DFT results

According to r²SCAN on r²SCAN+rVV10 geometries, one H2 molecule in GeSe₂ with an amorphous structure (in the limiting constriction of one cell, whose centre lies 2.59 Å from the nearest atom of the undistorted network, shortest contact 2.77 Å for H···Se) (remark: not checked against measurements; a learned potential made the glass) has a permeation energy barrier ΔE_perm (top of the easiest pathway through the glass, with the free gas as zero) of 0.38 eV and an ETS − E_min for diffusion (TS: highest point of the easiest path through the glass, min: lowest-energy site) of 0.42 eV.

At the r²SCAN on r²SCAN+rVV10 geometries level, one N2 molecule in CaMgSi₂O₆ with an amorphous structure (at one cell's bottleneck, in a ring of 1 Ca, 1 Mg, 3 Si and 5 O atoms, centred 1.49 Å from the nearest atom of the undisturbed glass, closest contact N to O 2.34 Å) (remark: not checked against measurements; a learned potential made the glass; bonds of the glass change; a lower path may be missing) shows a permeation energy barrier ΔE_perm (top of the easiest pathway through the glass, with the free gas as zero) of 3.59 eV and an ETS − E_min for diffusion (TS: highest point of the easiest path through the glass, min: lowest-energy site) of 2.72 eV.